First-principles data

With DFT-r2SCAN, we obtain for orthorhombic Zr$_{3}$Rh$_{4}$Ge$_{2}$Si$_{2}$ [Immm] a d$_{NN}$(Rh–Si) of 2.43 angstrom, a d$_{NN}$(Rh–Ge) of 2.45 angstrom, a d$_{NN}$(Zr–Ge) of 2.83 angstrom and a d$_{NN}$(Zr–Si) of 2.85 angstrom.
Calculations on orthorhombic NiRh$_{5}$ [Pmmm] with DFT-r2SCAN yield a NN Rh–Rh separation of 2.55 angstrom and a d$_{NN}$(Ni–Rh) of 2.61 angstrom.
Calculations on triclinic Tl$_{2}$Se$_{2}$O$_{5}$ [P1] with DFT-r2SCAN yield a d$_{NN}$(Se–O) of 1.66 angstrom and a d$_{NN}$(Tl–O) of 2.53 angstrom.
With r²SCAN+rVV10, we obtain for monoclinic ordered Ca$_{3}$Sb$_{1.5}$As$_{0.5}$ [P2$_{1}$/c] a d$_{NN}$(Ca–As) of 2.85 angstrom and a d$_{NN}$(Ca–Sb) of 3.03 angstrom.
Calculations on Ce4CO3 [R-3m] with DFT-r2SCAN yield a d$_{NN}$(Ce–O) of 2.48 angstrom and a d$_{NN}$(Ce–C) of 2.54 angstrom.
Calculations on hexagonal Ta$_{3}$AsTe$_{3}$ [P6$_{3}$/m] with DFT-r2SCAN yield a d$_{NN}$(Ta–As) of 2.67 angstrom and a d$_{NN}$(Ta–Te) of 2.75 angstrom.
Calculations on monoclinic Rb$_{2}$Ho$_{2}$NpSe$_{6}$ [C2/m] with r²SCAN+rVV10 yield a d$_{NN}$(Np–Se) of 2.83 angstrom, a d$_{NN}$(Ho–Se) of 2.85 angstrom and a d$_{NN}$(Rb–Se) of 3.42 angstrom.
Calculations on La3Pt2 [R-3] with DFT-r2SCAN yield a d$_{NN}$(La–Pt) of 2.99 angstrom.
With DFT-r2SCAN, we obtain for cubic LaAgZnIn [F$\bar{4}$3m] a d$_{NN}$(Ag–In) of 3.09 angstrom, a d$_{NN}$(La–Ag) of 3.09 angstrom and a d$_{NN}$(La–Zn) of 3.09 angstrom.
Calculations on triclinic C$_{12}$H$_{11}$N$_{5}$O$_{6}$S [P$\bar{1}$] with r²SCAN+rVV10 yield a d$_{NN}$(O–S) of 1.43 angstrom.
With r²SCAN+rVV10, we obtain for rhombohedral Rb$_{3}$Cu$_{3}$As$_{2}$ [R$\bar{3}$m] a d$_{NN}$(Cu–As) of 2.33 angstrom, a d$_{NN}$(Rb–As) of 3.44 angstrom and a NN Rb–Rb separation of 3.69 angstrom.
With DFT-r2SCAN, we obtain for Ti2VGaC [P4/mmm] a d$_{NN}$(V–C) of 1.98 angstrom, a d$_{NN}$(Ti–C) of 2.08 angstrom and a d$_{NN}$(Ti–Ga) of 2.87 angstrom.
With DFT-r2SCAN, we obtain for rhombohedral Dy$_{2}$Fe$_{17}$C$_{3}$ [R$\bar{3}$m] a d$_{NN}$(Fe–C) of 1.88 angstrom, a NN Fe–Fe separation of 2.41 angstrom and a d$_{NN}$(Dy–C) of 2.51 angstrom.
With DFT-r2SCAN, we obtain for Pb5ZnGa6S15 [Ama2] a d$_{NN}$(Ga–S) of 2.21 angstrom, a d$_{NN}$(Zn–S) of 2.34 angstrom and a d$_{NN}$(Pb–S) of 2.73 angstrom.
Calculations on AgCdInCl6 [P-31c] with r²SCAN+rVV10 yield a d$_{NN}$(In–Cl) of 2.53 angstrom, a d$_{NN}$(Cd–Cl) of 2.62 angstrom and a d$_{NN}$(Ag–Cl) of 2.74 angstrom.
With DFT-r2SCAN, we obtain for monoclinic BaPd$_{3}$Te$_{2}$ [C2/m] a d$_{NN}$(Pd–Te) of 2.59 angstrom and a d$_{NN}$(Ba–Pd) of 3.45 angstrom.